Computed values

We ran GGA-PBEsol on the (010) surface of WMo2 (Fmmm) (8.9 Å film) and found that its electron work function is 4.80 eV.
When a (001)-oriented ordered Sn0.5Ge0.5O2 surface (P21/c, no. 14) (10.2 Å slab) is calculated with HSE06@PBE, the calculated band gap is 2.63 eV.